[HSE06] HgCrF6 (R-3): magnetic moment = 0.25 μB/atom
[PBEsol] Ca2NbN3 (C2/c), -2% biaxial strain in the (010) plane: electron effective mass = 0.93 m_e
[PBEsol] barium manganese tungstate (Ba2MnWO6) (I4/mmm) (remark: not the ground state): formation energy = -2.56 eV/atom
[LDA] Mg3Y4Co2 (P2/m), -1.5% strain applied along the [100] axis: density of states within about 0.2 eV of the Fermi level = 0.891 states/eV per atom
[BLYP+D3] Cd3Zn3SSe5 (Cm): electron effective mass = 0.09 m_e
[PBEsol] Nb5Ir7 (Pmm2), +2.4% uniaxial strain along [010]: density of states within about 0.4 eV of the Fermi level = 0.817 states/eV per atom, energy relative to the unstrained cell = 10.44 meV/atom, uniaxial stress, positive in tension = 9.081 GPa
[r2SCAN] Pb3Zn2Te5 (R-3m): calculated band gap = 0.00 eV
[r2SCAN] Cd3BeS2Te2 (Pm), -1.5% biaxial strain in the (001) plane: hole mass (harmonic mean over directions) = 0.305 m_e, energy relative to the unstrained cell = 3.900 meV/atom, mean in-plane stress, positive in tension = -1.428 GPa
[PBEsol] K6H4ClF (C2/m): volume = 23.0 Å³/atom
[HSE06] Ba2FeZnN (P4/mmm) (remark: not the ground state; doubtful): calculated band gap = 0.00 eV
[MS2] ScNi2Si3 (I4/mmm): density of states within about 0.4 eV of the Fermi level = 0.460 states/eV per atom
[HSE06] Sc3Au2Al2Zn2 (Cm): density of states within about 0.2 eV of the Fermi level = 0.318 states/eV per atom
[PBEsol] GdCoGe3 (Cmmm) (remark: without LO-TO splitting): highest zone-center phonon = 313 cm-1
[vdW-DF-cx] Ru4Rh (I4/m) (remark: doubtful: it includes the strain energy of another functional's geometry): formation energy = 0.08 eV/atom
[PBEsol] Ni2AgSn6 (C2/m): volume = 20.8 Å³/atom
[BEEF-vdW] MnFePtCo (Imm2), -2.4% uniaxial strain along [100]: magnetic moment = 0.00 μB/atom
[OFR2] TiPt3Al5 (Imm2) (remark: doubtful: it includes the strain energy of another functional's geometry): formation energy = -0.87 eV/atom
[r2SCAN] Rb2CaSe2O8 (R-3m), on the lattice of Rb2PbSe2O8: elastic constant C33 = 63.41 GPa, elastic constant C44 = 16.69 GPa, Poisson's ratio (Hill average) = 0.281, longitudinal speed of sound in a polycrystal = 3.845 km/s, transverse speed of sound in a polycrystal = 2.124 km/s, elastic Debye temperature = 277.5 K
[PBEsol] CoRu5Sn6 (C2/m), +2.4% (001) biaxial strain: longest distance from Ru to its first shell of neighbours = 2.857 Å, strain normal to the (001) plane = -2.824 %
[AM05] Pd2AgCu3 (Fddd) (remark: doubtful: it includes the strain energy of another functional's geometry): energy relative to the I4/mmm structure = 27.63 meV/atom
[r2SCAN+D3(BJ)] C6H2Br4 (P21/c): formation energy = -0.03 eV/atom
[r2SCAN] Hf4WN4 (I4/m), +1.2% (100) biaxial strain: lattice constant c = 4.564 Å, density = 14.21 g/cm³, mean distance to the nearest neighbour = 2.192 Å, shortest distance from W to its first shell of neighbours = 2.220 Å, longest distance from W to its first shell of neighbours = 2.258 Å, strain normal to the (100) plane = -0.735 %
[PBEsol] half-Heusler TiPtGe (F-43m): volume = 17.2 Å³/atom
[LDA] Rh5RuAl6 (Cmmm): volume = 12.9 Å³/atom